Calculated properties

compound, case, method, remark, result
bare Si(100) in the p(2×2) buckled-dimer reconstruction, "Cl atom (bonded to Si of the surface; 1.6 Å above the adsorbate-free surface's top heavy atom) of reacted InCl3 (split into In (on Si) and 3 × Cl (on Si)), areal coverage of 0.85 per square nanometer", r2SCAN ΔSCF on r2SCAN+rVV10 geometries, not checked against measurements; other products may be lower, core-level Cl 2p3/2 binding-energy shift (relative to Cl bonded to In in gaseous InCl3) -2.19 eV; initial-state part of the Cl 2p3/2 shift (relative to Cl bonded to In in gaseous InCl3) -0.39 eV; final-state (screening) part of the Cl 2p3/2 shift (relative to Cl bonded to In in gaseous InCl3) -1.80 eV
bare Co(0001), "Cl atom (bonded to 3 Co of the surface) of reacted SiMe3Cl (split into C2H6Si (on Co), CH3 (on Co) and Cl (on Co)), coverage 1.19 per nm²", RPBE ΔSCF on r2SCAN+rVV10 geometries, not checked against measurements; other products may be lower, "core-level Cl 2p3/2 binding-energy shift (relative to Cl bonded to Si in gaseous SiMe3Cl, after adding the adsorbate-free surface's work function) -1.73 eV"
a-HfO₂ (6.7 F/nm²), "Cl atom (bonded to Hf of the surface) of reacted MoO2Cl2 (split into ClMoO2 (on Hf and O) and Cl (on Hf)), areal coverage of 0.84 per square nanometer", HSE06 ΔSCF on r2SCAN+rVV10 geometries, "not checked against measurements; one small patch, and a learned potential made the glass; the surface is metastable, as it has a lower form; other products may be lower", core-level Cl 2p3/2 binding-energy shift (relative to Cl bonded to Mo in gaseous MoO2Cl2) -3.07 eV
β-Si3N4(0001) with 6.0 NH2 and 6.0 NH per nm², "Cl atom (in Cl2Si; bonded to Si; one of 2 alike) of the adsorbed product of the step N-SiCl3* + H → N-SiCl2* + HCl (earlier: SiCl4 binds at N-H and loses Cl as HCl), coverage 0.67 per nm²", PBEsol ΔSCF on r2SCAN+rVV10 geometries, not checked against measurements; the product may have lower forms, core-level Cl 2p3/2 binding-energy shift (relative to Cl bonded to Si in gaseous SiCl4) -2.78 eV
OH-terminated α-cristobalite SiO₂(101) bearing 4.9 single Si–OH groups per square nanometer, "Cl atom (in Cl4Mo; bonded to Mo; one of 2 alike) of the adsorbed product of the step O-H* + MoCl5 → O-MoCl4* + HCl, areal coverage of 0.61 per square nanometer", HSE06 ΔSCF on r2SCAN+rVV10 geometries, not checked against measurements; the product may have lower forms, core-level Cl 2p3/2 binding-energy shift (relative to Cl bonded to H in gaseous HCl) -1.89 eV
O(2×2)/Ru(0001) surface with hcp-site O at 1/4 ML coverage, "Cl atom (in ClHSi; bonded to Si, and to Ru of the surface) of reacted SiH3Cl (split into ClHSi (on O and Ru) and 2 × H (on Ru)), areal coverage of 0.99 per square nanometer", PBEsol ΔSCF on r2SCAN+rVV10 geometries, not checked against measurements; other products may be lower, "core-level Cl 2p3/2 binding-energy shift (relative to Cl bonded to Si in gaseous SiH3Cl, after adding the adsorbate-free surface's work function) -1.99 eV"
pristine surface of amorphous InGaZnO₄, "Cl atom (in ClH2Si; bonded to Si, and to Zn of the surface) of reacted SiH2Cl2 (split into ClH2Si (on O and Zn) and Cl (on Ga)), areal coverage of 0.86 per square nanometer", r2SCAN ΔSCF on r2SCAN+rVV10 geometries, "not checked against measurements; one small patch, and a learned potential made the glass; other products may be lower", core-level Cl 2p3/2 binding-energy shift (relative to Cl bonded to Si in gaseous SiH2Cl2) -0.30 eV; initial-state part of the Cl 2p3/2 shift (relative to Cl bonded to Si in gaseous SiH2Cl2) 1.19 eV; final-state (screening) part of the Cl 2p3/2 shift (relative to Cl bonded to Si in gaseous SiH2Cl2) -1.49 eV
Mo(110) surface with a 1/2 ML (2×1) oxygen overlayer in threefold sites, "Cl atom (bonded to 3 Mo of the surface) of reacted HfCl4 (split into Cl3Hf (on Mo and O) and Cl (on Mo)), areal coverage of 0.89 per square nanometer", r2SCAN ΔSCF on r2SCAN+rVV10 geometries, not checked against measurements; other products may be lower, "core-level Cl 2p3/2 binding-energy shift (relative to Cl bonded to Hf in gaseous HfCl4, after adding the adsorbate-free surface's work function) -2.19 eV; initial-state part of the Cl 2p3/2 shift (relative to Cl bonded to Hf in gaseous HfCl4, after adding the adsorbate-free surface's work function) 0.67 eV; final-state (screening) part of the Cl 2p3/2 shift (relative to Cl bonded to Hf in gaseous HfCl4, after adding the adsorbate-free surface's work function) -2.86 eV"
hydroxylated wz-ZnO(0001) (5.6 μ-OH nm⁻²), "Cl atom (in Cl3Zr; bonded to Zr) of the adsorbed product of the step O-H* + ZrCl4 → O-ZrCl3* + HCl, areal coverage of 0.92 per square nanometer", r2SCAN ΔSCF on r2SCAN+rVV10 geometries, not checked against measurements; the slab has an unscreened polarization field; the product may have lower forms, core-level Cl 2p3/2 binding-energy shift (relative to Cl bonded to Zr in gaseous ZrCl4) -4.18 eV; initial-state part of the Cl 2p3/2 shift (relative to Cl bonded to Zr in gaseous ZrCl4) -3.27 eV; final-state (screening) part of the Cl 2p3/2 shift (relative to Cl bonded to Zr in gaseous ZrCl4) -0.91 eV
"hydroxylated α-Al2O3(0001), with 15.3 bridging OH per nm²", "Cl atom (in AlCl; bonded to Al) of the adsorbed product of the step O-H* + O-AlMeCl* → (O)2AlCl* + CH4 (earlier: AlMe2Cl monomer binds at O-H and loses Me as CH4), coverage 0.73 per nm²", HSE06 ΔSCF on r2SCAN+rVV10 geometries, not checked against measurements; the product may have lower forms, core-level Cl 2p3/2 binding-energy shift (relative to Cl bonded to Al in gaseous AlMe2Cl) -2.13 eV
clean AlN(101̄0), "Cl atom (in BCl2; bonded to B, and to Al of the surface) of reacted BCl3 (split into BCl2 (on Al and N) and Cl (on Al)), areal coverage of 1.08 per square nanometer", r2SCAN ΔSCF on r2SCAN+rVV10 geometries, not checked against measurements; other products may be lower, core-level Cl 2p3/2 binding-energy shift (relative to Cl bonded to B in gaseous BCl3) -0.62 eV; initial-state part of the Cl 2p3/2 shift (relative to Cl bonded to B in gaseous BCl3) 1.04 eV; final-state (screening) part of the Cl 2p3/2 shift (relative to Cl bonded to B in gaseous BCl3) -1.66 eV
clean CoSi₂(111) surface with Si–Co–Si trilayer termination, "Cl atom (bonded to Si of the surface) of reacted ClF3 (split into Cl (on Si) and 3 × F (on Si)), areal coverage of 0.91 per square nanometer", RPBE ΔSCF on r2SCAN+rVV10 geometries, not checked against measurements; other products may be lower, "core-level Cl 2p3/2 binding-energy shift (relative to Cl bonded to 3 F in gaseous ClF3, after adding the adsorbate-free surface's work function) -8.79 eV"
clean Cu(111), "Cl atom (bonded to Zr, and to Cu of the surface; one of 4 alike) of intact adsorbed ZrCl4, areal coverage of 1.14 per square nanometer", PBEsol ΔSCF on r2SCAN+rVV10 geometries, not checked against measurements, "core-level Cl 2p3/2 binding-energy shift (relative to Cl bonded to Zr in gaseous ZrCl4, after adding the adsorbate-free surface's work function) -2.63 eV"
bare RuAl(110), "Cl atom (bonded to Al and 2 Ru of the surface) of reacted WOCl4 (split into Cl3OW (on Al and Ru) and Cl (on Al and Ru)), coverage 1.00 per nm²", RPBE ΔSCF on r2SCAN+rVV10 geometries, not checked against measurements; other products may be lower, "core-level Cl 2p3/2 binding-energy shift (relative to Cl bonded to W in gaseous WOCl4, after adding the adsorbate-free surface's work function) -2.63 eV"
Ir(111) with one fcc-bound O atom per four top-layer Ir atoms (2×2 periodicity), "Cl atom (in Cl4Ta; bonded to Ta, and to Ir of the surface; Cl-Ta 2.56 Å, Cl-surface Ir 2.40 Å; one of 2 alike) of reacted TaCl5 (split into Cl4Ta (on Ir and O) and Cl (on Ir)), areal coverage of 0.98 per square nanometer", r2SCAN ΔSCF on r2SCAN+rVV10 geometries, not checked against measurements; other products may be lower, "core-level Cl 2p3/2 binding-energy shift (relative to Cl bonded to Ta in gaseous TaCl5, the mean over its unlike such atoms, after adding the adsorbate-free surface's work function) -2.24 eV; initial-state part of the Cl 2p3/2 shift (relative to Cl bonded to Ta in gaseous TaCl5, the mean over its unlike such atoms, after adding the adsorbate-free surface's work function) 0.24 eV; final-state (screening) part of the Cl 2p3/2 shift (relative to Cl bonded to Ta in gaseous TaCl5, the mean over its unlike such atoms, after adding the adsorbate-free surface's work function) -2.48 eV"
clean W(110), "Cl atom (in Cl4Ta; bonded to Ta) of reacted TaCl5 (split into Cl4Ta (on W) and Cl (on W)), areal coverage of 0.88 per square nanometer", PBEsol ΔSCF on r2SCAN+rVV10 geometries, not checked against measurements; other products may be lower, "core-level Cl 2p3/2 binding-energy shift (relative to Cl bonded to Ta in gaseous TaCl5, the mean over its unlike such atoms, after adding the adsorbate-free surface's work function) -2.56 eV"